Computed values

[PET-MAD-S 1.6 (machine-learned potential)] CuVTi2 (No. 131): elastic constant C44 = 49.87 GPa, Poisson's ratio (Hill average) = 0.295, longitudinal speed of sound in a polycrystal = 5.654 km/s, transverse speed of sound in a polycrystal = 3.049 km/s, elastic Debye temperature = 416.3 K
[GFN1-xTB (tight binding)] Al4P3As (No. 160): elastic constant C44 = 30.89 GPa, Poisson's ratio (Hill average) = 0.280, Vickers hardness (empirical estimate) = 5.364 GPa, longitudinal speed of sound in a polycrystal = 6.606 km/s, transverse speed of sound in a polycrystal = 3.650 km/s, elastic Debye temperature = 435.6 K
[PET-OMAD-S (machine-learned potential)] CdBe5Te6 (No. 157): elastic constant C44 = 25.57 GPa, Poisson's ratio (Hill average) = 0.266, longitudinal speed of sound in a polycrystal = 4.200 km/s, transverse speed of sound in a polycrystal = 2.371 km/s, elastic Debye temperature = 272.9 K
[DFT (PBEsol)] PdMoHf2 (No. 225): elastic constant C44 = 74.41 GPa, Drude plasma energy (mean over directions) = 3.732 eV, resistivity times mean free path, ρλ (mean over directions) = 17.88 10⁻¹⁶ Ω m², Poisson's ratio (Hill average) = 0.309, longitudinal speed of sound in a polycrystal = 4.580 km/s, transverse speed of sound in a polycrystal = 2.406 km/s
[MACE-MPA-0 (machine-learned potential)] Cd2Pb3SeTe4 (No. 166): elastic constant C44 = 17.91 GPa, Poisson's ratio (Hill average) = 0.334, longitudinal speed of sound in a polycrystal = 2.899 km/s, transverse speed of sound in a polycrystal = 1.448 km/s, elastic Debye temperature = 153.1 K
[PET-OMAD-S (machine-learned potential)] Al2InSc2N5 (No. 166): elastic constant C44 = 132.9 GPa, Poisson's ratio (Hill average) = 0.222, longitudinal speed of sound in a polycrystal = 8.754 km/s, transverse speed of sound in a polycrystal = 5.231 km/s, elastic Debye temperature = 793.0 K
[PET-OMat-S (machine-learned potential)] PbMg2SiP4 (No. 82): elastic constant C44 = 40.95 GPa, Poisson's ratio (Hill average) = 0.289, longitudinal speed of sound in a polycrystal = 5.235 km/s, transverse speed of sound in a polycrystal = 2.850 km/s, elastic Debye temperature = 328.0 K
[DFT (PBEsol)] RbPN2 (No. 140): elastic constant C44 = 11.23 GPa, highest zone-centre vibration of the computed cell = 1384 cm⁻¹, energy of mixing from RbN3 and RbP3 in the I4/mcm structure = 205.3 meV/atom, Poisson's ratio (Hill average) = 0.262, longitudinal speed of sound in a polycrystal = 3.410 km/s, transverse speed of sound in a polycrystal = 1.937 km/s